Simulation summary

Rb3V3O8 (space group P-3m1) by r2SCAN+U -> modulus of rigidity 28.8 GPa, elastic modulus 74.6 GPa, Poisson's ratio ν 0.30, calculated density 4.04 g/cm3, B 56.7 GPa, elastic anisotropy index Aᵁ 1.5
CaLaNi2Al4 (space group Amm2, no. 38) by DFT-r2SCAN -> modulus of rigidity 41.8 GPa, elastic modulus 105 GPa, Poisson's ratio ν 0.26, calculated density 4.34 g/cm3, B 69.8 GPa, elastic anisotropy index Aᵁ 0.87
La6CO3N2 (space group C2/m) by DFT-r2SCAN -> modulus of rigidity 66.0 GPa, elastic modulus 168 GPa, Poisson's ratio ν 0.28, calculated density 6.99 g/cm3, B 125 GPa, elastic anisotropy index Aᵁ 0.07
V12CrGa3 (space group Pmmm, no. 47) by DFT-r2SCAN -> modulus of rigidity 79.2 GPa, elastic modulus 206 GPa, Poisson's ratio ν 0.30, calculated density 6.78 g/cm3, B 172 GPa, elastic anisotropy index Aᵁ 0.14
Rh2ZnIn2 (space group Immm, no. 71) by DFT-r2SCAN -> modulus of rigidity 53.9 GPa, elastic modulus 143 GPa, Poisson's ratio ν 0.33, calculated density 9.65 g/cm3, B 137 GPa, elastic anisotropy index Aᵁ 0.36
Ti3Nb2MoB4 (space group Amm2, no. 38) by DFT-r2SCAN -> modulus of rigidity 168 GPa, elastic modulus 404 GPa, Poisson's ratio ν 0.20, calculated density 6.57 g/cm3, B 227 GPa, elastic anisotropy index Aᵁ 0.06
Cu2ZrTeSeS (space group C2/m) by DFT-r2SCAN -> modulus of rigidity 20.6 GPa, elastic modulus 53.5 GPa, Poisson's ratio ν 0.30, calculated density 5.52 g/cm3, B 38.8 GPa, elastic anisotropy index Aᵁ 0.87
Pd3Au2Sb2 (space group C2/m, no. 12) by DFT-r2SCAN -> modulus of rigidity 12.5 GPa, elastic modulus 36.3 GPa, Poisson's ratio ν 0.45, calculated density 12.5 g/cm3, B 118 GPa, elastic anisotropy index Aᵁ 19
Sc3In3ZrSe8 (space group R-3m, no. 166) by r2SCAN+rVV10 -> modulus of rigidity 27.3 GPa, elastic modulus 66.8 GPa, Poisson's ratio ν 0.22, calculated density 5.10 g/cm3, B 39.6 GPa, elastic anisotropy index Aᵁ 0.53
C18H48Ge4Si (space group R3, no. 146) by r2SCAN+rVV10 -> modulus of rigidity 5.5 GPa, elastic modulus 13.9 GPa, Poisson's ratio ν 0.27, calculated density 1.52 g/cm3, B 10.0 GPa, elastic anisotropy index Aᵁ 0.53
CaSn2Te4 (space group Cmcm, no. 63) by r2SCAN+rVV10 -> modulus of rigidity 20.4 GPa, elastic modulus 52.0 GPa, Poisson's ratio ν 0.28, calculated density 5.82 g/cm3, B 36.9 GPa, elastic anisotropy index Aᵁ 0.81
HoPtIn (space group P-62m, no. 189) by DFT-r2SCAN -> modulus of rigidity 35.3 GPa, elastic modulus 95.8 GPa, Poisson's ratio ν 0.36, calculated density 12.3 g/cm3, B 112 GPa, elastic anisotropy index Aᵁ 0.83
V2RhIr (space group Cmmm, no. 65) by DFT-r2SCAN -> modulus of rigidity 121 GPa, elastic modulus 313 GPa, Poisson's ratio ν 0.29, calculated density 12.1 g/cm3, B 251 GPa, elastic anisotropy index Aᵁ 0.49
C5H4CdN10 (space group P-1, no. 2) by r2SCAN+rVV10 -> modulus of rigidity 6.8 GPa, elastic modulus 17.7 GPa, Poisson's ratio ν 0.31, calculated density 2.37 g/cm3, B 15.1 GPa, elastic anisotropy index Aᵁ 1.6
BaCr2O4 (space group Pmmn, no. 59) by r2SCAN+U -> modulus of rigidity 50.9 GPa, elastic modulus 135 GPa, Poisson's ratio ν 0.33, calculated density 5.37 g/cm3, B 128 GPa, elastic anisotropy index Aᵁ 3.1; vs measured: BaCr2O4 (orthorhombic): density = 4.9 g/cm³
Pd2Au3In2 (space group C2/m, no. 12) by DFT-r2SCAN -> modulus of rigidity 29.7 GPa, elastic modulus 83.0 GPa, Poisson's ratio ν 0.40, calculated density 13.9 g/cm3, B 133 GPa, elastic anisotropy index Aᵁ 0.97
Ca2AuAs (space group Fm-3m, no. 225) by DFT-r2SCAN -> modulus of rigidity 33.2 GPa, elastic modulus 83.2 GPa, Poisson's ratio ν 0.25, calculated density 6.20 g/cm3, B 56.1 GPa, elastic anisotropy index Aᵁ 0.86
Heusler Rh2MnGe (space group Fm-3m) by DFT-r2SCAN -> modulus of rigidity 65.4 GPa, elastic modulus 178 GPa, Poisson's ratio ν 0.36, calculated density 10.1 g/cm3, B 209 GPa, elastic anisotropy index Aᵁ 1.5
Y2PdSe (space group Cmcm, no. 63) by DFT-r2SCAN -> modulus of rigidity 34.9 GPa, elastic modulus 92.0 GPa, Poisson's ratio ν 0.32, calculated density 6.45 g/cm3, B 84.4 GPa, elastic anisotropy index Aᵁ 0.95
CaSnRuO6 (space group P-31c) by DFT-r2SCAN -> modulus of rigidity 47.1 GPa, elastic modulus 123 GPa, Poisson's ratio ν 0.31, calculated density 5.01 g/cm3, B 91.1 GPa, elastic anisotropy index Aᵁ 0.98
CaLaAgSn (space group F-43m, no. 216) by DFT-r2SCAN -> modulus of rigidity 25.8 GPa, elastic modulus 66.2 GPa, Poisson's ratio ν 0.28, calculated density 5.97 g/cm3, B 50.8 GPa, elastic anisotropy index Aᵁ 0.08
CsSi(P2O7)F (space group P2_1, no. 4) by DFT-r2SCAN -> modulus of rigidity 24.0 GPa, elastic modulus 60.2 GPa, Poisson's ratio ν 0.26, calculated density 3.36 g/cm3, B 37.2 GPa, elastic anisotropy index Aᵁ 2.8
Sr2Pt6AlP (space group R-3m, no. 166) by DFT-r2SCAN -> modulus of rigidity 28.1 GPa, elastic modulus 78.3 GPa, Poisson's ratio ν 0.39, calculated density 11.5 g/cm3, B 123 GPa, elastic anisotropy index Aᵁ 1.1
ScPdAl3 (space group Pnma, no. 62) by DFT-r2SCAN -> modulus of rigidity 46.9 GPa, elastic modulus 122 GPa, Poisson's ratio ν 0.30, calculated density 4.39 g/cm3, B 104 GPa, elastic anisotropy index Aᵁ 0.40